Simulation summary

Zn2BiCo3O8 (space group R-3m) by r2SCAN → total magnetic moment per atom 0.00 Bohr magnetons per atom
Co2Ir2NiCu3 (space group P1) by PBE → unit-cell edge length a 4.504 angstrom, lattice constant b 5.208 angstrom, c lattice constant 8.590 angstrom, calculated density 12.58 g/cc, mean distance to the closest neighbouring atom 2.507 angstrom, d_min(Co–first shell) 2.448 angstrom
In2SeS (space group P-6m2) by PBE+D3(BJ) → second-order elastic constant C13 13.57 GPa, second-order elastic constant C33 39.82 GPa, second-order elastic constant C44 9.46 GPa
Cu2CoAuP2 (space group Pmn2_1) by PW91 (remark: doubtful: it includes the strain energy of another functional's geometry) → E_f -0.04 eV/atom
Fe2Pt3Pd3 (space group P-4m2) by PBE → V/N 14.8 Å3/atom
SnTi2O6 (space group C2), (001) biaxial strain, ε_∥ = +1.5%, ε_⊥ = 0 by PBEsol → calculated E_gap 3.65 eV
Fe2PI (space group P-6m2) by PET-OMat-S (machine-learned potential) → E_f 0.06 eV/atom
CaBi2Pb (space group P4/mmm), -0.5% uniaxial strain along [100] by SevenNet-l3i5 (machine-learned potential) → V/N 31.3 Å3/atom